Calculated properties

compound  symmetry  system  theory  remark  result
MgO  Fm-3m  Cd on Mg's site, neutral  HSE06  -  on-site force constant of Cd (in any direction) 15.9 eV/Å²
PdSi  Pnma  Si on Pd's site paired with one Pd vacancy  RPBE  not checked against measurements  binding energy (positive if they attract) (Pd vacancy and Si on Pd's site) 0.16 eV
an NbOI2-type monolayer of NbOCl2  -  at +2% strain along the metal-oxygen chain axis with the other axis held, in a form with no polar shift, on the polar form's lattice  HSE06 on r²SCAN+rVV10 geometries  not checked against measurements  energy relative to the polar form 245.09 meV per 8-atom cell
beta-Ga2O3  -  substitutional W on the Ga site, minimum-energy configuration at every charge state  r2SCAN  the supercell may bias an open shell's anisotropy; not checked against measurements  lowest principal value of the elastic dipole (positive if it expands the crystal) (charge +2, Fermi level at the valence band top) 2.5 eV; middle principal value of the elastic dipole (positive if it expands the crystal) (charge +2, Fermi level at the valence band top) 6.6 eV; highest principal value of the elastic dipole (positive if it expands the crystal) (charge +2, Fermi level at the valence band top) 8.7 eV
one Sb adatom on free-standing monolayer 1H-MoS2 with one Mo replaced by Re  -  -  r²SCAN+rVV10  this method missed its lab check; may not be converged; a lower state that displaces an atom of the sheet isn't counted  binding energy (at its deepest site, against the free atom, positive if bound) 0.70 eV; energy relative to bulk Sb (at its deepest site) 2.09 eV; energy relative to an adatom on the pristine sheet (at its deepest site) -0.42 eV
the reaction 6 Al(C2H5)3(g) + 1/2 [ScBr3]2(g) → Al3Sc(s) + 3 Al(C2H5)2Br(g) + 6 C2H4(g) + 6 C2H6(g)  -  -  ωB97M(2) with measured sublimation enthalpies and rev-vdW-DF2's formation energy of the solid  the same calculation in ωB97M-V missed its lab check  reaction enthalpy at 298 K 0.63 eV
Ir ad-cluster of 3 atoms on Co(0001)  -  lowest-lying isomer found, unreacted with the support  r²SCAN+rVV10  this method missed its lab check  binding energy per atom against isolated adatoms (positive if bound) 0.30 eV; energy to detach one atom as an isolated adatom 0.64 eV; energy per atom relative to the bulk metal 1.43 eV; binding energy per atom against free atoms (positive if bound) 6.15 eV
diamond-cubic Ge  Fd-3m  interstitial F, minimum-energy configuration at every charge state  HSE06  -  relaxation volume (charge +1, Fermi level at the valence band top) 18.6 Å³; relaxation volume (charge +1, Fermi level at the conduction band bottom) 26.8 Å³; slope of the formation energy with tensile biaxial strain in the (001) plane (charge +1, Fermi level at the valence band top, minimum over orientations) -110 meV/%; slope of the formation energy with tensile biaxial strain in the (001) plane (charge +1, Fermi level at the valence band top, maximum over orientations) -109 meV/%; slope of the formation energy with tensile strain under uniaxial stress along [110] (charge +1, Fermi level at the valence band top, minimum over orientations) -92 meV/%; slope of the formation energy with tensile strain under uniaxial stress along [110] (charge +1, Fermi level at the valence band top, maximum over orientations) -15 meV/%
amorphous In-Ga-Zn-O (In:Ga:Zn = 2:1:3)  -  O atom (neighbours Zn at 2.02 Å (which has 4 O), In at 2.11 Å (4 O), In at 2.24 Å (6 O), In at 2.30 Å (6 O); 5.44 Å from the defect) at an O vacancy (charge +1; the missing O was bonded to 2 In, 1 Ga and 1 Zn; nearest metals In at 2.4 Å, In at 2.4 Å, Zn at 2.5 Å, Ga at 2.7 Å and Ga at 3.2 Å)  r2SCAN  not checked against measurements; a learned potential made the glass; it may ionize in a larger cell; this form is never the stable one in HSE06  isotropic ¹⁷O hyperfine coupling -58.3 MHz; principal ¹⁷O hyperfine value (smallest in size) -46.4 MHz; principal ¹⁷O hyperfine value (middle in size) -46.4 MHz; principal ¹⁷O hyperfine value (largest in size) -82.0 MHz
clean copper (100) surface  -  ordered monolayer of the phosphonic acid C10H6F17O3P (R-PO(OH)2 → RPO3H* + ½ H2, R = 1H,1H,2H,2H-perfluorodecyl)  BEEF-vdW on rev-vdW-DF2 geometries  not checked against measurements; a small difference, which magnifies errors  reaction energy per added molecule (on going from 2.25 to 2.63 per nm², negative if favourable) -3.7 eV; reaction energy per added molecule (on going from 2.63 to 3.16 per nm², negative if favourable) -1.3 eV
supported Rh_3 cluster on surface-fluorinated α-Al2O3(0001) carrying 15.3 bridge-bonded F atoms/nm²  -  lowest-energy 3D or upright configuration  r²SCAN+rVV10  -  shortest Rh-Rh distance within the cluster 2.33 Å; shortest distance to a surface F atom 2.60 Å; net Bader charge on the cluster 0.04 e; net Hirshfeld spin moment on the cluster 2.9 μB; adhesion energy against the free cluster frozen in this shape (positive if bound) 0.50 eV
pristine Mo(110)  -  reaction AlEt3 → AlEt2* + Et* (AlEt3 = triethylaluminium), 10 Pa gas pressure, 1.12 nm² cell  transition-state theory on rev-vdW-DF2//r²SCAN+rVV10  this method missed its lab check on sticking probabilities  log10 of the rate constant of the reaction from the adsorbed state in s⁻¹ (250 °C) 12.0